HSE06 hybrid DFT gives a neutral platinum-on-lanthanum antisite defect in La₂Pt₄Ga₃Al (#115) (cell size N_atoms = 30) a density of states within about 0.4 eV of the Fermi level of 0.500 states/eV per atom.
r2SCAN meta-GGA gives Ti2ZnN (P63/mmc) a density of states within about 0.4 eV of the Fermi level of 0.494 states/eV per atom.
r²SCAN+rVV10 predicts that the neutral boron interstitial in NiAgCu₆ (#6) (cell size N_atoms = 32) has a density of states within about 0.4 eV of the Fermi level of 0.359 states/eV per atom.
DFT-LDA predicts that a neutral Ge vacancy (9-fold site) in Ca3Pt2Ge3 (P21/m) (32-atom cell) has a density of states within about 0.4 eV of the Fermi level of 0.507 states/eV per atom.
DFT-LDA predicts that the neutral aluminum vacancy (next to 1 Cu and 3 Pt) in PtCuAl₄ (#12) (cell size N_atoms = 36) (remark: doubtful) has a density of states within about 0.4 eV of the Fermi level of 0.352 states/eV per atom.
DFT (PBEsol) predicts that boron substituting for carbon (site 1 of 2) in V₈Ga₂C₃N₃ (#164) (11.1% B-doped) has a density of states within about 0.4 eV of the Fermi level of 0.603 states/eV per atom.
HSE06 hybrid DFT gives Ag substituting for In in Rh3In3Ga (R-3m) (8.33% Ag) a density of states within about 0.4 eV of the Fermi level of 0.331 states/eV per atom.
DFT (PBEsol) predicts that the neutral oxygen interstitial in La₃YSb₄ (#65) (cell size N_atoms = 32) has a density of states within about 0.4 eV of the Fermi level of 0.207 states/eV per atom.